DFT results

formula  space group  case  theory  remark  result
zinc-blende indium phosphide  F4̄3m  Mg_{In}-Si_{In} complex, charge 0, Cs symmetry, local vibrational mode: the 10th highest of 12 found about its light atoms, in a phonon gap  r2SCAN meta-GGA  its lab check passed, but had no case like this; further local modes may be missing  ²⁸Si→³⁰Si isotope shift of the harmonic frequency for the defect's Si atom -1.4 cm^-1; ²⁴Mg → ²⁶Mg isotope shift of the harmonic frequency (defect Mg atom substituted) -0.4 cm^-1
amorphous Al₂O₃ surface at a coverage of 7.2 OH per nm²  -  N atom (bonded to 2 C and Zr, and to Al of the surface) of intact adsorbed ZrCp(NMe2)3, coverage = 0.45/nm2  r2SCAN ΔSCF on r2SCAN+rVV10 geometries  its lab check passed, but had no case like this; one small patch, and a learned potential made the glass; the surface is metastable, as it has a lower form; at best metastable, as a reacted form is lower; a bond of the surface opens  N 1s binding energy (referenced to the vacuum level of the adsorbate-free surface, calibrated to one measured line) 403.57 eV
alpha-quartz SiO2  P3221  Hf on Si's site next to Sn on Si's site, charge +1, spin 1/2, about C1 symmetry, nucleus: O with 1 Sn at 2.01 Å and 1 Hf at 2.28 Å, with the most spin  r2SCAN on HSE06 geometries  -  quadrupolar coupling constant χ of oxygen-17 -12.9 MHz; atomic spin population (Voronoi partitioning) 0.875 electrons
2H-aluminum nitride  -  C_{N}-S_{N} complex, charge 0, atom: S with 4 Al at 2.20 to 2.23 Å, part of the defect  r2SCAN ΔSCF  such values missed their lab check, which had only other elements  S 2p BE shift referenced to the sulfur-on-nitrogen defect with charge +1 -0.62 eV; S 2p BE shift due to initial-state effects, relative to the S-on-N defect at q = +1 -0.60 eV; final-state contribution to the S 2p core-level shift relative to S on the N site in charge state +1 -0.02 eV
Al-P bond breaking by HCl(aq) in AlP modeled as an Al(OH)₂(H₂O)-PH₂ cluster  -  1 M pre-complexed etchant, +3 explicit H2O, new metal-ligand bond forms first  LC-ωPBE-D3(BJ)/SMD//B3LYP-D4  this method missed its lab check; includes the metal's uptake of water; the metal may hold too few waters  ΔGRC relative to isolated reactants (T = 25 °C) -27.1 kJ mol⁻¹; Gibbs energy of activation Δ‡G for TS1 measured from the isolated reactants (formation of the Al-Cl bond, 25 °C) -5.4 kJ mol⁻¹; free energy of intermediate 1 (bond not yet cleaved, new ligand other than water bound to the metal) at 25 °C with respect to the separated reactants -34.5 kJ mol⁻¹; Gibbs free energy of the second transition state (H transfer) relative to the separated reactants at 25 °C 4.1 kJ mol⁻¹; ΔG of the second intermediate vs. separated reactants (bond intact, new ligand other than H2O on the metal, 25 °C) -74.6 kJ mol⁻¹; G_rel of the product complex (25 °C, reference: infinitely separated reactants) -99.3 kJ mol⁻¹
amorphous In-Zn oxide (In:Zn = 5:1)  -  O atom (neighbours In at 2.05 Å (which has 5 O), In at 2.21 Å (6 O), In at 2.21 Å (5 O)), defect-free, quenched sample 7, 1 eV broadening, energy scale calibrated to ZnO's measured peak  r2SCAN with a full core hole  not checked against measurements; a learned potential made the glass  O K-edge absorption intensity at the top of peak 1 of 4 (as a cross section) 1.04 Mb; cross section at the 2nd of 4 maxima in the O K-edge NEXAFS 0.74 Mb; O K-edge NEXAFS cross section at the 3rd of 4 maxima 0.59 Mb; O K-edge XAS peak cross-section (peak 4 of 4) 0.60 Mb
H/Si(100)-(2×1) with one H at each end of every dimer  -  reaction Si-H* + SiH3(NiPr2) → Si-NiPr2* + SiH4 (ligand's swap with surface hydrogen), A_cell = 1.18 nm²  RPBE//r2SCAN+rVV10  not checked against measurements  pre-reaction adsorption energy (negative = energetically favorable) 0.34 eV; reaction energy from separated reactants to separated products 1.39 eV; final-state energy with the by-product desorbed, referenced to the isolated reactants (best site found) 0.58 eV; net energy change for adsorption plus surface reaction, starting from separated reactants and excluding product desorption 1.63 eV; desorption energy of the gaseous byproduct -0.23 eV
initially bare β-Si3N4(10-10), then modified (added HF: 0.8 per nm²)  -  recoil ejection of H from the surface, kick along the outward normal to the H atom, which has 1 H-N bond to the surface and lies 1.33 Å below the highest atom, 1.32 nm² cell at 0 K  r2SCAN+rVV10 on r2SCAN geometries  not checked against measurements  single-point removal energy of neutral H with no geometry optimization 4.26 eV